Within MACE-MPA-0 (machine-learned potential), chalcopyrite copper gallium telluride (+1.5% strain along [001], no Poisson relaxation) is found to have an elastic strain energy of 1.346 meV/atom and a stress along the uniaxial loading direction (positive for tension) of 1.005 GPa.
trigonal Al$_{3}$P$_{2}$As (No. 156) (+1.5% (0001) biaxial strain) was studied in PET-OMat-S (machine-learned potential), where its elastic strain energy equals 5.098 meV/atom and its average in-plane stress (tensile positive) equals 2.450 GPa.
Within WC, monoclinic Sr$_{2}$CAs$_{2}$ClBr (No. 8) (ε_[010] = -1.5%, uniaxial) is found to have an elastic strain energy of 0.456 meV/atom and a stress along the uniaxial loading direction (positive for tension) of -0.297 GPa.
monoclinic Cu$_{2}$SiS$_{3}$ (+3.6% shear, axes [010] and [100]) was studied in DFT-r2SCAN, where its elastic strain energy equals 3.026 meV/atom and its σ$_{shear}$ equals 1.541 GPa.
Within MACE-MPA-0 (machine-learned potential), tetragonal CoGa$_{2}$ (No. 123) (-2% (110) biaxial strain) is found to have an elastic strain energy of 8.300 meV/atom and an average in-plane stress (tensile positive) of -4.593 GPa.
Within PET-OMat-S (machine-learned potential), MAX-phase Mo$_{2}$GaC (+2% strain along [1-100], no Poisson relaxation) is found to have an elastic strain energy of 4.355 meV/atom and a stress along the uniaxial loading direction (positive for tension) of 5.088 GPa.
CuHg2InSe4 (I-4) (+1% biaxial strain in the (001) plane) was studied in DFT-PBEsol, where its elastic strain energy equals 0.772 meV/atom and its average in-plane stress (tensile positive) equals 0.477 GPa.
orthorhombic RbNbSe$_{3}$ (No. 36) (-1% (001) biaxial strain) was studied in DFT-r2SCAN, where its elastic strain energy equals 0.796 meV/atom and its average in-plane stress (tensile positive) equals -0.450 GPa.
orthorhombic TaNbBi$_{2}$ (No. 25) (-2% (010) biaxial strain) was studied in HISS, where its elastic strain energy equals 8.244 meV/atom and its average in-plane stress (tensile positive) equals -3.090 GPa.
tetragonal Mg$_{2}$AgAlSe$_{4}$ (No. 121) ((001)-plane biaxial strain: +2.4%, cell clamped out of plane) was studied in DFT (LDA), where its elastic strain energy equals 10.29 meV/atom and its average in-plane stress (tensile positive) equals 2.726 GPa.
Within DFT-r2SCAN, Y2CrN (R-3m) (+3% biaxial strain in the (0001) plane) (remark: doubtful) is found to have an elastic strain energy of 19.98 meV/atom.
Ga3NAs2 (I-4m2) (+1.5% biaxial strain in the (001) plane, other dimensions held) was studied in DFT-r2SCAN, where its elastic strain energy equals 5.610 meV/atom and its average in-plane stress (tensile positive) equals 3.136 GPa.
tetragonal bismuth oxyselenide (No. 139) (+3% (100) biaxial strain) was studied in DFT-PBEsol, where its elastic strain energy equals 14.07 meV/atom and its average in-plane stress (tensile positive) equals 3.992 GPa.
Within TM, trigonal MgZrTeO$_{6}$ (No. 149) (+3% (11-20) biaxial strain) is found to have an elastic strain energy of 10.59 meV/atom and an average in-plane stress (tensile positive) of 4.588 GPa.
coloradoite (mercuric telluride) (ε_[111] = +3%, uniaxial) was studied in DFT (LDA), where its elastic strain energy equals 5.092 meV/atom and its stress along the uniaxial loading direction (positive for tension) equals 1.773 GPa.
Sr4Sb2O (I4mm) (+1% uniaxial strain along [001]) was studied in DFT-r2SCAN, where its elastic strain energy equals 0.406 meV/atom and its stress along the uniaxial loading direction (positive for tension) equals 0.435 GPa.
Within DFT-PBEsol, HP3-silicon disulfide (-0.8% (110) biaxial strain) is found to have an elastic strain energy of 0.540 meV/atom and an average in-plane stress (tensile positive) of -0.447 GPa.
orthorhombic Ga$_{3}$AlPAs$_{3}$ (No. 25) (+0.5% (001) biaxial strain) was studied in DFT (LDA), where its elastic strain energy equals 0.404 meV/atom and its average in-plane stress (tensile positive) equals 0.611 GPa.
hexagonal silver aluminum oxide (No. 194) ((11-20)-plane biaxial strain: +1.5%, cell clamped out of plane) was studied in r2SCAN+D3(BJ), where its elastic strain energy equals 7.209 meV/atom and its average in-plane stress (tensile positive) equals 6.801 GPa.
Within DFT-r2SCAN, monoclinic Ca$_{6}$Se$_{3}$O$_{2}$ (No. 12) (+0.5% (001) biaxial strain) is found to have an elastic strain energy of 0.415 meV/atom and an average in-plane stress (tensile positive) of 0.587 GPa.
wurtzite zinc telluride (+2.4% shear, axes [11-20] and [0001]) was studied in MS2, where its elastic strain energy equals 0.841 meV/atom and its σ$_{shear}$ equals 0.424 GPa.
Within CHGNet 0.3.0 (machine-learned potential), rhombohedral PbSnSSe (No. 160) (ε_[1-100] = +1.6%, uniaxial) is found to have an elastic strain energy of 0.242 meV/atom and a stress along the uniaxial loading direction (positive for tension) of 0.168 GPa.
Within DFT-r2SCAN, triclinic CdAl$_{2}$SeTe$_{3}$ (No. 1) (+3% strain along [010], no Poisson relaxation) is found to have an elastic strain energy of 3.959 meV/atom and a stress along the uniaxial loading direction (positive for tension) of 1.327 GPa.
Within DFT-PBEsol, rhombohedral Cd$_{5}$STe$_{4}$ (No. 160) (ε_[1-100] = +0.8%, uniaxial) is found to have an elastic strain energy of 0.261 meV/atom and a stress along the uniaxial loading direction (positive for tension) of 0.327 GPa.
Within DFT-r2SCAN, MnP-type NiSi (Pnma) (+1% biaxial strain in the (100) plane) is found to have an elastic strain energy of 2.324 meV/atom and an average in-plane stress (tensile positive) of 2.899 GPa.
AlInO2 (I4mm) (+2% uniaxial strain along [110], other dimensions held) was studied in r2SCAN+D4, where its elastic strain energy equals 5.291 meV/atom and its stress along the uniaxial loading direction (positive for tension) equals 5.666 GPa.
Within DFT-r2SCAN, orthorhombic Cs$_{2}$PbBrI$_{3}$ (No. 71) ((001)-plane biaxial strain: +1.6%, cell clamped out of plane) is found to have an elastic strain energy of 2.786 meV/atom and an average in-plane stress (tensile positive) of 0.515 GPa.
Within r2SCAN+rVV10, 2H-YCuO$_{2}$ (+1% (0001) biaxial strain) is found to have an elastic strain energy of 1.877 meV/atom and an average in-plane stress (tensile positive) of 1.958 GPa.
Within EAM (force field), TiAgCu4 (F-43m) (+3% shear strain between [001] and [110]) is found to have an elastic strain energy of 2.284 meV/atom and a σ$_{shear}$ of 1.759 GPa.
Within DFT-r2SCAN, cubic LiCu$_{3}$TiTe$_{4}$ (No. 215) (+4.5% (111) biaxial strain) is found to have an elastic strain energy of 19.75 meV/atom and an average in-plane stress (tensile positive) of 2.724 GPa.
magnesium metasilicate ilmenite (ε_[0001] = +1.5%, uniaxial) was studied in DFT-r2SCAN, where its elastic strain energy equals 1.992 meV/atom and its stress along the uniaxial loading direction (positive for tension) equals 5.282 GPa.
Within DFT-PBEsol, 2H-SiC (P63mc) (+1.5% shear strain between [1-100] and [0001]) is found to have an elastic strain energy of 1.089 meV/atom and a σ$_{shear}$ of 2.248 GPa.